Within DFT-r2SCAN, tetragonal La3Ti2N5I2 in I4/mmm, tetragonal is found to have a crystal density of 5.84 g/cc, an energy relative to competing phases of -100 meV per atom and an atomisation energy per atom of 5.81 eV/atom.
Within DFT-r2SCAN, SrOsNbO6 in P312 is found to have a formation energy per atom of -2.35 eV/atom.